{"compound": "Al2AsBi", "space_group": "No. 122", "system": "(110) surface plane, 4.3 Å film", "method": "TPSS", "electron affinity χ [eV]": 3.47}
{"compound": "La3ScO6", "space_group": "Amm2", "system": "(010) surface, 18.7 Å film", "method": "optPBE-vdW", "electron affinity χ [eV]": 2.40}
{"compound": "Mn2ZrWO8", "space_group": "Cmmm", "system": "(010) surface, 7.0 Å film", "method": "r²SCAN", "remark": "not the ground state", "electron affinity χ [eV]": 5.60}
{"compound": "K2MnCl4Br2", "space_group": "No. 139", "system": "(101) surface plane, 5.7 Å film", "method": "PBEsol+U+SOC", "electron affinity χ [eV]": 5.83}
{"compound": "ZrSSe", "space_group": "P2/m", "system": "sheet, 1 layer", "method": "HSE06+D3", "electron affinity χ [eV]": 5.13}
{"compound": "niobium nitride (NbN)", "space_group": "No. 109", "system": "(110) surface plane, 6.1 Å film", "method": "PBEsol", "electron affinity χ [eV]": 2.85}
{"compound": "La2FeAlO6", "space_group": "No. 87", "system": "(100) surface plane, 8.1 Å film", "method": "r2SCAN+rVV10", "remark": "not the ground state", "electron affinity χ [eV]": 4.03}
{"compound": "Ga2AlPAs2", "space_group": "No. 44", "system": "(010) surface plane, 11.9 Å film", "method": "HLE16", "electron affinity χ [eV]": 4.54}
{"compound": "In2S3", "space_group": "Cm", "system": "sheet, 2 layers", "method": "HSE06+D3", "remark": "doubtful", "electron affinity χ [eV]": 4.78}
{"compound": "La3CuO6", "space_group": "P2/m", "system": "(110) surface, 6.3 Å film", "method": "PBEsol", "electron affinity χ [eV]": 4.22}
{"compound": "ZnGePAs", "space_group": "No. 9", "system": "(010) surface plane, 11.8 Å film", "method": "PBEsol", "electron affinity χ [eV]": 4.59}
{"compound": "Mg2AgAlS4", "space_group": "No. 121", "system": "(100) surface plane, 5.7 Å film", "method": "r2SCAN+rVV10", "electron affinity χ [eV]": 4.35}
{"compound": "Zn2SnGeAs4", "space_group": "I-4", "system": "(100) surface, 11.5 Å film", "method": "r2SCAN+D3(BJ)", "electron affinity χ [eV]": 4.61}
{"compound": "Be3ZnO4", "space_group": "I-42m", "system": "(100) surface, 8.0 Å film", "method": "HISS", "electron affinity χ [eV]": 5.59}
{"compound": "Cd3HgSe4", "space_group": "No. 31", "system": "(010) surface plane, 14.9 Å film", "method": "PBEsol", "electron affinity χ [eV]": 4.86}
{"compound": "Bi2SSe2", "space_group": "No. 160", "system": "2D sheet, 1 layer", "method": "r2SCAN+D3(BJ)", "remark": "doubtful", "electron affinity χ [eV]": 5.22}
{"compound": "Cu2InAlSe4", "space_group": "No. 121", "system": "(100) surface plane, 5.7 Å film", "method": "PBEsol", "electron affinity χ [eV]": 4.00}
{"compound": "Mg2Sn2GeO8", "space_group": "No. 12", "system": "(100) surface plane, 15.0 Å film", "method": "vdW-DF3-opt1", "electron affinity χ [eV]": 3.86}
{"compound": "indium dibromide (InBr2)", "space_group": "No. 52", "system": "(001) surface plane, 15.5 Å film", "method": "r2SCAN+SOC", "electron affinity χ [eV]": 3.82}
{"compound": "AuInTe2", "space_group": "No. 49", "system": "2D sheet, 2 layers", "method": "HSE06+D3", "electron affinity χ [eV]": 4.01}
{"compound": "BaMg2O3", "space_group": "Immm", "system": "(100) surface, 3.5 Å film", "method": "r²SCAN", "electron affinity χ [eV]": 1.52}
{"compound": "Fr2PtH2", "space_group": "No. 139", "system": "(100) surface plane, 8.8 Å film", "method": "r²SCAN", "electron affinity χ [eV]": 1.22}
{"compound": "CaYSe2F", "space_group": "No. 129", "system": "(100) surface plane, 4.0 Å film", "method": "r²SCAN", "electron affinity χ [eV]": 3.47}
{"compound": "Si4CGe3", "space_group": "No. 156", "system": "(11-20) surface plane, 7.4 Å film", "method": "rev-vdW-DF2", "electron affinity χ [eV]": 4.56}